Computed values

decomposition of adsorbed CHC to adsorbed CH and adsorbed atomic carbon on Si/Ti-terminated Ti5Si3(0001)
functional: optB88-vdW//rev-vdW-DF2
remark: the same calculation in rev-vdW-DF2 missed its lab check; the program warned about an electronic state
activation energy from the adsorbed reactant: 1.94 eV

aqueous cleavage of the Si-O bond of Si(OH)3-OAs(OH)2 (a cluster model of arsenic-doped oxide) by HF2⁻ with NH4⁺, associative reaction path, 1 M etchant as a preformed complex, 3 added explicit waters
functional: ωB97M-V/SMD//B3LYP-D4
remark: this method missed its lab check
electronic energy ΔE of the product complex referenced to the free reactants: -71.1 kJ/mol

adsorbed Ir monomer on Au(111) stretched biaxially by 3%
functional: RPBE
remark: the same calculation in r2SCAN+rVV10 missed its lab check on metal adatoms; the adatom is metastable, as it's lower once it enters or rearranges the surface; functionals disagree on its spin
adatom binding energy relative to the free atom (negative = bound): -3.381 eV

am-In2O3, In atom (bonded to 6 O at 2.11 to 2.32 Å), defect-free, melt-quenched sample 7
functional: HSE06 on r2SCAN geometries
remark: such values missed their lab check, which had only other elements; a learned potential made the glass; the sign means little, as η is near 1
¹¹⁵In nuclear quadrupole coupling constant (C_Q): -207 MHz

reaction IrCp(CO)2* → IrCp(CO)* + CO* on Ir(111) precovered with 5.0 O per nm², surface cell area 1.61 nm²
functional: harmonic transition-state theory on rev-vdW-DF2
remark: this method missed its lab check on clean surfaces' barriers; an adsorbate's ring lies on the surface, and has nearly left its metal; may be too fast, as any rise to the separated fragments isn't counted
lg(k_fwd/s⁻¹) at 200 °C: 7.5
lg(k_fwd/s⁻¹) at 300 °C: 8.5
lg(k_fwd/s⁻¹) at 400 °C: 9.2

Zn ad-cluster of 5 atoms on Ag(111), no chemical reaction with the support
functional: r2SCAN+rVV10
remark: this method missed its lab check
heaped or upright minus flat-lying energy difference: 0.17 eV

Rh(100) surface carrying 20.9 adsorbed hydrogen atoms per nm², with no termination before adsorption, reaction 1/2 H2(g) → H(surface), 1.15 nm² surface cell
functional: RPBE//r2SCAN+rVV10
remark: r2SCAN+rVV10 missed its lab check; r2SCAN+rVV10's magnetism here may be an artefact
cumulative average reaction energy up to this coverage, starting from zero: -0.26 eV
average reaction energy from 13.9 per nm² to this coverage: -0.14 eV

HfH2Cl2 + H2 → HfH3Cl + HCl (gas-phase protonolysis)
functional: CCSD(T)//ωB97X-D3(BJ)
remark: the same calculation in ωB97M-V missed its lab check on transition metals' reaction enthalpies
enthalpy change from reactants to products at 298 K: 210.3 kJ/mol

bare Pt(111), C atom (in C12H9Co2O6; bonded to 4 C) of reacted dicobalt hexacarbonyl tert-butylacetylene (split into C12H9Co2O6 (on Pt) and H (on Pt)), coverage 0.94 per nm²
functional: RPBE ΔSCF on r2SCAN+rVV10 geometries
remark: not checked against measurements; other products may be lower
core-level C 1s binding-energy shift (relative to C bonded to 4 C in gaseous CCTBA, after adding the adsorbate-free surface's work function): -1.20 eV

reaction MoCp(CO)2(NO)* → MoCp(CO)(NO)* + CO* on Mo(111)
functional: harmonic transition-state theory on RPBE//rev-vdW-DF2
remark: an adsorbate's ring lies on the surface, and has nearly left its metal; it probably has a faster way to split
lg(k_fwd/s⁻¹) at 200 °C: 12.5
lg(k_fwd/s⁻¹) at 300 °C: 12.6
lg(k_fwd/s⁻¹) at 400 °C: 12.7

Ru (P6_3/mmc, hexagonal), pair of substitutional copper (replacing ruthenium) and interstitial oxygen atoms, pair at 1.86 Å in a cell of 96 lattice sites, no bridging host atoms, 3 Ru in the first shell of O
functional: RPBE on rescaled r2SCAN geometries
remark: not checked against measurements; the interaction reaches far, so further shells and periodic images may matter
binding energy (positive for attraction): 0.162 eV

reaction Cu(hfac)(cod)* → Cu(CF3C(O)CC(CF3)O)(cod)* + H* on Al-terminated θ-CuAl2(001) precovered with 3.8 CH3 per nm², 1.83 nm² cell, cod: 1,5-cyclooctadiene, hfac: hexafluoroacetylacetonate
functional: harmonic transition-state theory on optB88-vdW//rev-vdW-DF2
remark: the same calculation in rev-vdW-DF2 missed its lab check on clean surfaces' barriers; the surface itself rearranges; the search may have missed a lower arrangement of the layer; may be too fast, as any rise to the separated fragments isn't counted
log10 of the reactive uptake coefficient at 300 °C, excluding site blocking by the layer: 0.0

amorphous InGaO_x (In/Ga = 3/1), In atom (bonded to 6 O and 1 H; to 6 O without the defect; 1.93 Å from the defect) at interstitial H (charge -1; as H on metal; nearest metals In at 1.8 Å, In at 1.9 Å, In at 2.9 Å, In at 3.2 Å and In at 3.3 Å)
functional: HSE06 on r2SCAN geometries
remark: such values missed their lab check, which had only other elements; a learned potential made the glass; usually not the lowest form at this charge
¹¹⁵In nuclear quadrupole coupling constant (C_Q): 64 MHz

w-AlN, vacancy–silicon defect pair (V_Al–Si_Al), charge -1, spin 1/2, about C1 symmetry, nucleus: Al with 4 N at 1.89 to 1.90 Å, 4.62 Å from the atom with the most spin
functional: HSE06
remark: the isotropic part lacks core polarization
²⁷Al Fermi contact coupling A_iso: 5.34 MHz
²⁷Al anisotropic hyperfine constant b (A∥ = a + 2b): 1.07 MHz

wurtzite ZnO, sulfur–sodium defect pair (S_O–Na_Zn), charge 0, spin 1/2, about C3v symmetry, nucleus: Zn with 3 O at 1.93 to 1.96 Å and 1 S at 2.28 Å, 2.28 Å from the atom with the most spin, mean of 3 alike
functional: PBEsol on HSE06 geometries
remark: this charge is never the stable one; not a gapped ground state in this method
zinc-67 nuclear quadrupole coupling constant (NQCC): 15.8 MHz
site spin magnetisation (Voronoi-cell integration): 0.012 electrons

amorphous 5:1:6 indium-gallium-zinc oxide, In atom (with a share of the trapped electrons; neighbours O at 2.14, 2.20, 2.24 and 2.36 Å; H at 2.03 Å; nearest metal In at 2.89 Å; 1.85 Å from the defect) at an O vacancy with one H 2.6 Å away (charge -1; as H on metal; the missing O was bonded to 2 In and 2 Zn; the metals nearest to the vacant site are In at 1.6 Å, In at 1.9 Å, Zn at 2.6 Å, Zn at 2.7 Å and Zn at 2.9 Å)
functional: r2SCAN
remark: such values missed their lab check, which had only other elements; a learned potential made the glass; it may ionize in a larger cell; metals trap two of the electrons, and in HSE06 such forms are almost never as stable as charge +1
¹¹⁵In nuclear quadrupole coupling constant (C_Q): 162 MHz
electric-field-gradient (EFG) asymmetry η: 0.83